{"formula": "MgZn2Sn3O6", "sg": "Fmm2, no. 42", "xc": "HSE", "remark": "doubtful: it includes the strain energy of another functional's geometry", "MgSnO2–ZnSnO2 mixing energy (I4mm endmembers as reference) [meV per atom]": 5.302}